Computed values

With PET-MAD-S 1.6+D3(BJ) (machine-learned potential), we obtain for the tungsten molybdenum oxide WMoO4 (space group P-6m2) (-0.5% uniaxial deformation along [1-100]) a lowest ω_opt(Γ) (< 0 if imaginary) of 22.75 cm^-1.